Simulation summary

[r2SCAN meta-GGA] Ti at the Σ7 (321) symmetric tilt boundary with a [-111] tilt axis in fcc iridium, substituting for Ir, 1.21 solute atoms per nm² (remark: the solute's site lies off the boundary plane): nearest-neighbour Ti–Ir spacing (minimum) = 2.62 Å, Bader charge of the Ti solute = 1.63 e, expansion normal to the boundary relative to the clean boundary = 0.01 Å
[transition-state theory with Eckart tunneling on PBE0-D3(BJ)//ωB97X-D3(BJ)] protonolysis reaction W(NH2)3Br2(g) + NH3(g) → W(NH2)4Br(g) + HBr(g) (remark: the same calculation in ωB97M-V missed its lab check on rates; strong spin-orbit coupling is left out): log10 of the high-pressure-limit rate constant (cm³ molecule⁻¹ s⁻¹) at 100 °C = -18.9, log10 of the high-pressure-limit rate constant (cm³ molecule⁻¹ s⁻¹) at 200 °C = -17.2, log10 of the high-pressure-limit rate constant (cm³ molecule⁻¹ s⁻¹) at 300 °C = -16.3, log10 of the high-pressure-limit rate constant (cm³ molecule⁻¹ s⁻¹) at 400 °C = -15.7
[r²SCAN on HSE06 geometries] elemental silicon (Si), S_Si–Se_Si center, charge +1, spin 1/2, about C3v symmetry, nucleus: Si with 3 Si at 2.33 to 2.35 Å and 1 Se at 2.41 Å, 4.77 Å from the atom with the most spin, mean of 3 alike (remark: probably depends on the cell's size; sensitive to the k-mesh): net spin within the atom's Voronoi cell = 0.048 electrons
[harmonic transition-state theory on r²SCAN+rVV10//rev-vdW-DF2] decomposition of CH3F* into CH3* and F* over Si/Ti-terminated TiSi2(131) in the C54 phase (lattice constants ordered a < b < c) (remark: the same calculation in rev-vdW-DF2 missed its lab check on barriers; a structure isn't fully relaxed): log10 k_fwd (s⁻¹) at 200 °C = 9.2, log10 k_fwd (s⁻¹) at 300 °C = 10.1, log10 k_fwd (s⁻¹) at 400 °C = 10.7, log₁₀(k_−1/s⁻¹), reverse step, per site with θ = 1 for each reacting adsorbate, T = 300 °C = -9.5, log10 γ at 300 °C, γ = reaction probability per gas-surface collision = 0.0
[rev-vdW-DF2] reaction Ru(C2H5)Cp(CO)2* → RuCp(CO)2* + C2H5* on Ru(10-15) precovered with 1.8 (Cp) per nm², 1.69 nm² cell (remark: this method missed its lab check on clean surfaces' barriers; the barrier may be far too high, as the path may not begin at the reactant's lowest pose): activation energy (E_a) relative to the adsorbed reactant state = 1.04 eV, transition-state energy referenced to the vapor-phase reactant = -2.09 eV
[r²SCAN+rVV10] substrate-free Hf0.5Zr0.5O2 film 8 cation layers thick, cut parallel to the (100) plane of the tetragonal P42/nmc crystal, indexed on a 3.6 × 3.6 × 5.2 Å cell, Hf and Zr in alternate planes, with 3 HF taken up on each face per 37 Å² cell (remark: not checked against measurements; it may have no barrier to the lower form; sensitive to the arrangement of H; only metastable): mean bond length of F bound to 1 cation (at the face with the higher vacuum level) = 1.96 Å, mean Bader charge of F bound to 1 cation (at the face with the higher vacuum level) = -0.73 e, average bond length of 2-fold coordinated F at the surface with the higher vacuum level = 2.18 Å, average net Bader charge of F with 2 cation neighbors at the face with the higher E_vac = -0.79 e, average bond length of 3-fold coordinated O at the surface with the higher vacuum level = 2.09 Å, average net Bader charge of O with 3 cation neighbors at the face with the higher E_vac = -1.29 e
[r2SCAN meta-GGA] amorphous In-Ga-Zn oxide (In:Ga:Zn = 3:1:1), O atom (bonded to 1 In, 1 Ga and 1 Zn; 2.58 Å from the defect) at interstitial H (charge -1; as H on metal; nearest metals In at 1.9 Å, In at 2.0 Å, Zn at 2.7 Å, Ga at 2.9 Å and In at 3.4 Å) (remark: not checked against measurements; a learned potential made the glass; usually not the lowest form at this charge; without the cell's charged background, about 0.2 eV higher per unit of positive charge; with the core hole its sign may differ): initial-state O 1s core-level binding energy shift relative to the O average in the defect-free film = 0.18 eV, change in the atom's initial-state O 1s binding energy on introducing the defect = 0.19 eV
[PBE0-D3(BJ)/SMD//B3LYP-D4] aqueous oxidation of the Si-C bond in SiF3-CH2SiH3, a cluster model of SiC or SiCO, by the HO2⁻ anion, 3 further explicit waters, etchant at 1 mol/L, multistep oxidation (remark: this method missed its lab check; the change with temperature is unreliable): common logarithm of the transition-state theory (TST) rate per bond per second in 1 molar etchant at 80 °C = -5.4